{"compound": "bare Mo(110) versus amorphous SiO2 with 4.1 OH per nm²", "system": "initial uptake of MoCl5 after the inhibitor pyrrole (100 Pa; a layer with a one-molecule gap in each cell wherever it stays), precursor at 10 Pa", "method": "transition-state theory on rev-vdW-DF2//r²SCAN+rVV10 (no better than guessing on published processes)", "remark": "this method missed its lab check on sticking probabilities; first steps on ideal surfaces, not a film's selectivity; one patch of a glass that a learned potential made; the slab has a lower form; this approach missed its lab check on selectivity; uptake on Mo(110) is rough; uptake on SiO2 is rough", "base-10 logarithm of the uptake rate on Mo(110) relative to SiO2 at 250 °C": 2.0, "base-10 logarithm of the uptake rate on Mo(110) relative to SiO2 at 400 °C": 2.5}